Computed values

At the rev-vdW-DF2 level, an ordered monolayer of the phosphonic acid C12H27O3P (R-PO(OH)2 → RPO3H* + ½ H2, R = dodecyl) on Co(0001) (clean surface) (3.81 molecules per nm², 1 per cell) (remark: this kind of calculation missed its lab check; such changes were mostly too negative) shows a change in work function on coating of -1.48 eV.

According to rev-vdW-DF2, an ordered monolayer of the alcohol C18H38O (R-OH → RO* + ½ H2, R = octadecyl) on Cu(111) (clean surface) (3.64 molecules per nm², 1 per cell) (remark: this kind of calculation missed its lab check; such changes were mostly too negative) has a change in work function on coating of -1.51 eV.

According to BEEF-vdW on rev-vdW-DF2 geometries, an ordered monolayer of the phosphonic acid C2H7O3P (R-PO(OH)2 → RPO3H* + ½ H2, R = ethyl) on bare Ru(0001) (3.97 molecules per nm², 1 per cell) (remark: this kind of calculation missed its lab check; such changes were mostly too negative) has a change in work function on coating of -2.35 eV.

According to r²SCAN+rVV10 on rev-vdW-DF2 geometries, an ordered monolayer of the aminosilane C15H35NOSi (O-H* + R-SiMe2(NMe2) → O-SiMe2R* + HNMe2, R = 11-hydroxyundecyl) on (0001)-oriented alpha-quartz SiO2 substrate with 9.7 geminal surface hydroxyls per nm² (2.44 molecules per nm², 2 per cell) (remark: this kind of calculation missed its lab check; such changes were mostly too negative) has a change in work function on coating (the step in the vacuum level, with no band bending) of -1.26 eV.

According to r²SCAN+rVV10 on rev-vdW-DF2 geometries, an ordered monolayer of the phosphonic acid C2H7O3P (R-PO(OH)2 → RPO3H* + H*, R = ethyl, H* on a surface anion) on bare monoclinic HfO2(-111) (2.29 molecules per nm², 1 per cell) (remark: this kind of calculation missed its lab check; such changes were mostly too negative; protons moved, so the layer isn't quite the equation's product) has a change in work function on coating (the step in the vacuum level, with no band bending) of -1.37 eV.

At the r²SCAN+rVV10 on rev-vdW-DF2 geometries level, an ordered monolayer of the carboxylic acid C19H38O2 (R-COOH → RCOO* + H*, R = octadecyl, H* on a surface anion) on uncoated Cu2O(111) substrate (4.84 molecules per nm², 3 per cell) (remark: this kind of calculation missed its lab check; such changes were mostly too negative; a non-stoichiometric surface may be more stable; not every molecule is bonded to the surface; protons moved, so the layer isn't quite the equation's product; includes a rearrangement of the surface) shows a change in work function on coating (the step in the vacuum level, with no band bending) of -1.59 eV.

According to optB88-vdW on rev-vdW-DF2 geometries, an ordered monolayer of the carboxylic acid C3H6O2 (R-COOH → RCOO* + H*, R = ethyl, H* on a surface anion) on bare (101)-oriented anatase TiO2 substrate (5.17 molecules per nm², 2 per cell) (remark: this kind of calculation missed its lab check; such changes were mostly too negative; protons moved, so the layer isn't quite the equation's product) has a change in work function on coating (the step in the vacuum level, with no band bending) of -1.74 eV.

According to BEEF-vdW on rev-vdW-DF2 geometries, an ordered monolayer of the thiol C11H22S (R-SH → RS* + ½ H2, R = undec-10-enyl) on W(110) (clean surface) (4.04 molecules per nm², 2 per cell) (remark: this kind of calculation missed its lab check; such changes were mostly too negative) has a change in work function on coating of -1.66 eV.

According to BEEF-vdW on rev-vdW-DF2 geometries, an ordered monolayer of the phosphonic acid C11H25O4P (R-PO(OH)2 → RPO3H* + ½ H2, R = 11-hydroxyundecyl) on Mo(110) (clean surface) (3.58 molecules per nm², 1 per cell) (remark: this kind of calculation missed its lab check; such changes were mostly too negative) has a change in work function on coating of -2.34 eV.

According to rev-vdW-DF2, an ordered monolayer of C6H6O (R-OH → RO* + H*, R = phenyl, H* on a surface anion) on bare (0001) surface of α-Al2O3 (2.56 molecules per nm², 1 per cell) (remark: this kind of calculation missed its lab check; such changes were mostly too negative) has a change in work function on coating (the step in the vacuum level, with no band bending) of -0.42 eV.